Calculated properties

Formula  Case  Theory  Remark  Nuclear quadrupole coupling constant C_Q of ¹⁷O [MHz]  Asymmetry parameter of the nuclear quadrupole interaction
amorphous InGaZnO4  O atom (bonded to 1 In, 1 Ga and 2 Zn; 2.74 Å from the defect) at an O vacancy holding two H (charge 0; as two H on metals; the missing O was bonded to 1 Ga and 2 Zn; nearest metals Zn at 1.5 Å, Zn at 2.7 Å, Zn at 2.8 Å, Zn at 3.5 Å and Ga at 3.5 Å)  r²SCAN  such values missed their lab check; a learned potential made the glass; the structure isn't a minimum in HSE06; includes a lasting rearrangement of the glass  -1.45  0.49